DFT results

[LAK with a full core hole on r2SCAN geometries] amorphous InGaZnO4, O atom (of a hydroxyl; neighbours Zn at 1.99 Å (which has 4 O), Zn at 2.04 Å (6 O), In at 2.15 Å (6 O); H at 1.007 Å; 1.01 Å from the defect) at interstitial H (charge +1; as a hydroxyl; nearest metals Zn at 2.3 Å, Zn at 2.3 Å, Zn at 2.6 Å, Zn at 2.6 Å and In at 2.8 Å) (remark: such values missed their lab check; a learned potential made the glass): shift of the onset of the O K-edge absorption (relative to the same atom without the defect) = 1.98 eV, shift of the centroid of the O K-edge absorption (relative to the same atom without the defect) = 1.49 eV
[LAK with a full core hole on r2SCAN geometries] In-Ga-Zn oxide (amorphous, 3:1:2 metal atomic ratio), O atom (of a hydroxyl; neighbours In at 2.32 Å (which has 6 O), In at 2.34 Å (6 O), In at 2.36 Å (6 O); H at 0.972 Å; 0.97 Å from the defect) at interstitial H (charge +1; as a hydroxyl; nearest metals In at 2.6 Å, In at 2.6 Å, In at 2.7 Å, In at 3.1 Å and In at 3.3 Å) (remark: such values missed their lab check; a learned potential made the glass): shift of the onset of the O K-edge absorption (relative to the same atom without the defect) = 2.36 eV, shift of the centroid of the O K-edge absorption (relative to the same atom without the defect) = 0.78 eV
[r2SCAN with a full core hole] In-Ga-Zn oxide (amorphous, 1:1:4 metal atomic ratio), O atom (neighbours Ga at 1.90 Å (which has 4 O), Zn at 2.02 Å (5 O), Zn at 2.07 Å (4 O), Zn at 2.10 Å (5 O); 3.96 Å from the defect) at an O vacancy (charge 0; the missing O was bonded to 1 In, 1 Ga and 1 Zn; nearest metals Ga at 1.4 Å, Zn at 1.5 Å, In at 2.8 Å, Ga at 3.3 Å and Zn at 3.5 Å) (remark: such values missed their lab check; a learned potential made the glass): shift of the onset of the O K-edge absorption (relative to the same atom without the defect) = -0.23 eV, shift of the centroid of the O K-edge absorption (relative to the same atom without the defect) = -0.19 eV
[LAK with a full core hole on r2SCAN geometries] In-Ga-Zn oxide (amorphous, 1:3:2 metal atomic ratio), O atom (neighbours Ga at 1.85 Å (which has 4 O), Ga at 1.94 Å (4 O), Ga at 1.98 Å (4 O); 2.43 Å from the defect) at an O vacancy (charge +2; the missing O was bonded to 2 In and 1 Ga; nearest metals Ga at 2.0 Å, Ga at 2.4 Å, In at 2.4 Å, In at 3.0 Å and Ga at 3.0 Å) (remark: such values missed their lab check; a learned potential made the glass; includes a lasting rearrangement of the glass): shift of the onset of the O K-edge absorption (relative to the same atom without the defect) = 0.10 eV, shift of the centroid of the O K-edge absorption (relative to the same atom without the defect) = -0.50 eV